- O vacancy with added NH near the interface of amorphous SiO₂ on β-Ga₂O₃(-201), site 1.0 Å deep in the β-Ga₂O₃ layer from interface 1: hybrid DFT (HSE06) (remark: one site in one model; shallow levels aren't counted; the passivant doesn't stay bonded at the defect; includes a wider rearrangement of the stack; a more oxidized form may be more stable; a charge that is stable in HSE06 wasn't tried in r2SCAN) equilibrium charge state for EF at EV of β-Ga₂O₃ 6 e, ground-state charge q at the n-type limit (EF = CBM) of β-Ga₂O₃ 0.00 e